otherwise Cl-covered Si(001) with a (2×1) reconstruction, reaction SiHCl(g) → SiHCl* (addition to dangling bonds; the Si atom bridges the two sites) at the two atoms of one dimer (bare Ge and bare Ge), 2.36 nm² cell
functional: HSE06-D3(BJ)//r²SCAN+rVV10
remark: not checked against measurements
E(product) − E(separated reactants): -3.00 eV

acetic acid adsorbed on amorphous Si3N4 with 4.3 NH2 and 4.3 NH per nm², coverage 0.86 per nm², intact
functional: r²SCAN+rVV10
remark: one small patch, and a learned potential made the glass; the surface is metastable, as it has a lower form
slab deformation energy: 0.19 eV
deformation energy of the adsorbate: 0.41 eV
adsorbate-surface interaction energy relative to the deformed fragments: -1.62 eV
ΔEc,nl on adsorption (nonlocal dispersion term): -0.30 eV

gaseous SnFBr3⁺, doublet, cation of: tribromofluorotin
functional: ωB97X-D3(BJ)
charge on the Sn atom from Hirshfeld population analysis (HPA): 0.70 e
charge on the F atom from Hirshfeld population analysis (HPA): -0.21 e
min. signed Hirshfeld charge on one Br atom: 0.10 e
Hirshfeld charge of the most positive bromine atom: 0.21 e
Hirshfeld spin population on the Sn atom: 0.01
Hirshfeld spin population on the F atom: 0.00

amorphous In-Zn-O with In:Zn = 1:3, O atom (bonded to 1 In and 3 Zn; 2.49 Å from the defect) at interstitial H (charge -1; as H on metal; nearest metals Zn at 1.6 Å, Zn at 1.8 Å, Zn at 1.8 Å, Zn at 2.5 Å and Zn at 3.3 Å)
functional: HSE06 on r²SCAN geometries
remark: such values missed their lab check; a learned potential made the glass; usually not the lowest form at this charge
¹⁷O quadrupolar coupling constant C_Q: -3.46 MHz

titanium–lead neutral-atom pair in isolation, lowest electronic state found, the interaction energy over the bare nuclei's repulsion
functional: scalar-relativistic r²SCAN
remark: not checked against measurements
φ(r = 0.7 Å): 0.0207
φ(r = 0.8 Å): 0.0143
φ(r = 0.9 Å): 0.0101

surface dissociation step AlH(CH3)* + * → Al(CH3)* + H* on Al/Ir-terminated IrAl(110)
functional: harmonic transition-state theory on r²SCAN+rVV10//rev-vdW-DF2
remark: the same calculation in rev-vdW-DF2 missed its lab check on barriers; a bond is so stretched that an adsorbate may be little more than its pieces
log10 of the forward rate constant in s⁻¹ at 200 °C: 11.8
log10 of the forward rate constant in s⁻¹ at 300 °C: 12.0
log10 of the forward rate constant in s⁻¹ at 400 °C: 12.2

gas-phase dissociative ionization e⁻ + nBu → nPr + CH2⁺ + 2 e⁻, parent molecule: butyl radical
functional: B2GP-PLYP-D3(BJ)//ωB97X-D3(BJ)
remark: not checked against measurements
thermodynamic threshold (T = 0 K): 14.37 eV

one iridium atom on an unsupported 1H-WSe2 monolayer with two neighbouring selenium vacancies on the upper side
functional: RPBE on r²SCAN+rVV10 geometries
remark: not checked against measurements; from below, a trap on the path costs more to leave
penetration barrier from above, relative to the landing site: 3.31 eV
activation energy for passing through the sheet from below, starting from the landing site: 0.19 eV

amorphous InGaZnO4 of low density (4.75 g/cm³), O atom (neighbours Zn at 1.90 Å (which has 4 O), Zn at 1.95 Å (4 O), In at 2.08 Å (5 O), Zn at 2.15 Å (3 O); 3.63 Å from the defect) at an O vacancy holding one H (charge +1; as H on metal; the missing O was bonded to 2 In and 1 Ga; nearest metals Ga at 1.9 Å, In at 2.4 Å, In at 2.9 Å, Zn at 3.3 Å and Zn at 4.0 Å)
functional: HSE06 ΔSCF on r²SCAN geometries
remark: not checked against measurements; a learned potential made the glass; without the cell's charged background, about 0.2 eV higher per unit of positive charge
O 1s core-level shift (CLS) from the mean O binding energy in the pristine film: -0.23 eV

Si(001)–SiO2 interface, O atom (bonded to 2 Si at 1.62 to 1.65 Å with an angle of 137°; 2.0 Å from the defect's centre; 1.9 Å into the amorphous SiO2 from the interface) at a Si dangling bond (backed by three O) with added F (charge 0; 2.9 Å into the amorphous SiO2 from the interface) in a stack
functional: PBEsol ΔSCF on HSE06 geometries
remark: atoms' shifts narrowly missed their lab check; one small model of the interface
oxygen 1s binding energy minus its average over the interior of the amorphous SiO2 lacking the defect: -0.29 eV
initial-state O 1s CLS vs. the mean line of the defect-free a-SiO2 interior: 0.26 eV
final-state relaxation component of the oxygen 1s photoemission shift from the average line inside the amorphous SiO2 before the defect is introduced: -0.55 eV

gas-phase reaction e + ZnCl2(PH3) → ZnCl(PH3) + Cl⁺ + 2e
functional: PBE0-D3(BJ)//ωB97X-D3(BJ)
remark: not checked against measurements
thermodynamic threshold (T = 0 K): 17.45 eV

surface reaction CH2CHCHCH2_ads → CH2CHCHCH_ads + H_ads on single-crystal Ru(0001)
functional: rev-vdW-DF2
remark: this method missed its lab check
barrier height from the adsorbed reactant to the transition state: 0.34 eV
TS energy vs. gas-phase reactant: -2.16 eV

clean Ge(100) surface with the p(2×2) buckled-dimer reconstruction, recoil ejection of Ge from the surface, kick along the outward normal to the Ge atom, which has 4 Ge-Ge bonds to the surface and lies 1.62 Å below the highest atom, 1.28 nm² cell at 0 K
functional: r²SCAN molecular dynamics
remark: this method missed its lab check on differences between elements' cohesive energies; it probably has to squeeze past another atom; from the kinematics of one elastic head-on hit from behind, so not a sputtering threshold
He ion energy required to give the threshold recoil in a head-on elastic collision: 44.6 eV
Ne ion energy required to give the threshold recoil in a head-on elastic collision: 13.0 eV
Ar ion energy required to give the threshold recoil in a head-on elastic collision: 9.64 eV
Kr ion energy required to give the threshold recoil in a head-on elastic collision: 8.87 eV
Xe ion energy required to give the threshold recoil in a head-on elastic collision: 9.62 eV
min. e-beam energy for threshold recoil: 237 keV

the intermediate in the aqueous cleavage of the Si-O bond of SiH2(OH)-OSiH3 (a cluster model of hydrogen silsesquioxane) by water (helped by H3PO4), 3 further explicit waters, etchant at 1 mol/L, associative path; at this point: adduct
functional: B3LYP-D4/C-PCM
interatomic distance r(Si-O) for the bond to the departing group: 1.717 Å

A-lanthanum sesquioxide, point defect Si_O, on the 2d site with 4 La + 3 O neighbours at a mean 2.60 Å
functional: HSE
dNN(Si–O) at q = +6: 1.62 Å
off-center distance of the Si dopant, charge state +6: 0.80 Å
dNN(Si–O) at q = +4: 1.70 Å
off-center distance of the Si dopant, charge state +4: 0.78 Å
dNN(Si–O) at q = 0: 1.79 Å
off-center distance of the Si dopant, charge state 0: 1.22 Å

CH3CCHC(CH3)O* dissociation to CH3CCH* + CH3CO* on CoSi2(111)-Si
functional: harmonic transition-state theory on rev-vdW-DF2
remark: this method missed its lab check on barriers
log10 of the forward rate constant in s⁻¹ at 200 °C: 7.4
log10 of the forward rate constant in s⁻¹ at 300 °C: 8.3
log10 of the forward rate constant in s⁻¹ at 400 °C: 8.9
log10 of the reverse reaction rate per site in s⁻¹ at unit coverages and 300 °C: 5.7